Simulation summary

Formula & Method & Result \\
\hline
P63mc CdS(10-10) on P21/c TaON(11-1) & r2SCAN+rVV10 & interface separation energy 0.82 J m⁻²; d$_{min}$ (film–substrate) 2.32 Å; dipole potential step across the interface 0.25 eV \\
rhombohedral KNdS$_2$(10$\bar{1}$4)/orthorhombic PtGeSe(010) junction & r2SCAN+rVV10 & interface separation energy 0.60 J m⁻²; d$_{min}$ (film–substrate) 2.72 Å; dipole potential step across the interface -1.36 eV \\
fcc Pt(111)/hexagonal Nb$_2$AlC(0001) junction & r2SCAN+rVV10 & interface separation energy 6.01 J m⁻²; d$_{min}$ (film–substrate) 2.53 Å; Φ(Pt) − Φ(Nb$_2$AlC) 1.03 eV \\
trigonal La$_2$O$_3$(01$\bar{1}$1)/HfO$_2$(010) [Pbca] junction & r2SCAN+rVV10 & interface separation energy 2.25 J m⁻²; d$_{min}$ (film–substrate) 1.97 Å; dipole potential step across the interface -1.47 eV \\